Calculated properties

La6BiSe12 in #148 | HSE | N(E) within ~0.4 eV of EF 0.156 states/eV per atom
MnIr5 in #10 | r²SCAN | N(E) within ~0.4 eV of EF 0.846 states/eV per atom | spin polarisation of the electronic states near the Fermi level 23.57 % | largest on-site spin moment 3.445 μ_B